r²SCAN predicts that Sr2Cu3AlGe4 [P-4m2] has a free-carrier plasma frequency of 4.5 eV, a root mean square electron velocity on the Fermi surface of 0.72 ×10⁶ m/s, a density of states at the Fermi level for both spins of 0.29 per eV per atom, a λ_e-ph of 0.35, an electron–phonon transport coupling constant λ_tr of 0.35 and a median phonon energy weighted by α_tr²F(ω)/ω of 14 meV.